Computed values

K3Cu3P2 (space group R-3m), neutral K vacancy (14-fold site), 32-atom cell, from the pure elements by SevenNet-l3i5 (machine-learned potential) → defect formation enthalpy ΔH_f 0.7 eV
RhPtGe (space group F-43m), neutral Rh-on-Ge antisite, 24-atom cell, from the pure elements by PBEsol → defect formation enthalpy ΔH_f 3.7 eV
Zr2Pt3Se10 (space group P-3m1), neutral Se antisite on the Pt site (site 2 of 2), 45-atom host supercell, chemical potentials taken from the elemental phases by rVV10 → defect formation enthalpy ΔH_f 1.6 eV
Ga3PAs2 (space group Pm), neutral As vacancy (site 3 of 4), 24-atom cell, from the pure elements by PET-MAD-S 1.6 (machine-learned potential) → defect formation enthalpy ΔH_f 3.5 eV
face-centered cubic Ir, neutral Ir interstitial, 27-atom host supercell, chemical potentials taken from the elemental phases by PET-OMAD-S (machine-learned potential) → defect formation enthalpy ΔH_f 12.0 eV
Sc2IrCrO8 (space group Cmmm), neutral Ir-on-Sc antisite, 24-atom cell, from the pure elements by LAK (remark: doubtful: it includes the strain energy of another functional's geometry) → defect formation enthalpy ΔH_f 5.8 eV
Mg3Cd2ZnSe6 (space group P3m1), neutral Cd vacancy (site 2 of 2), 48-atom host supercell, chemical potentials taken from the elemental phases by mBEEF (remark: doubtful: it includes the strain energy of another functional's geometry) → defect formation enthalpy ΔH_f 3.7 eV
NbTi2Si3C6 (space group P3m1), neutral Nb antisite on the Si site (site 1 of 3), 48-atom host supercell, chemical potentials taken from the elemental phases by HSE06 (remark: doubtful: it includes the strain energy of another functional's geometry) → defect formation enthalpy ΔH_f 0.6 eV
Ag2CdSiSeTe3 (space group Cm), neutral Si vacancy, 32-atom host supercell, chemical potentials taken from the elemental phases by LDA (remark: doubtful: it includes the strain energy of another functional's geometry) → defect formation enthalpy ΔH_f 2.6 eV
VBr2I (space group Cmcm), neutral Br vacancy, 32-atom host supercell, chemical potentials taken from the elemental phases by rVV10 → defect formation enthalpy ΔH_f 2.3 eV
IrPtSi (space group F-43m), neutral Pt vacancy, 48-atom cell, from the pure elements by r2SCAN (remark: doubtful) → defect formation enthalpy ΔH_f 2.7 eV
TaCo2Ni (space group P4/mmm), neutral Ta vacancy, 32-atom cell, from the pure elements by r2SCAN → defect formation enthalpy ΔH_f 3.5 eV